At the DFT-PBEsol level, CrRh5 [Cmmm] shows an enthalpy of formation of -0.09 eV/atom.